Calculated properties

Task: estimate the r2SCAN+rVV10 result for Rb₂Mo₃Tc₃Sb₃Se₃ in Pm, #6 (non-spin-polarized).
Answer: calculated band gap 0.1 eV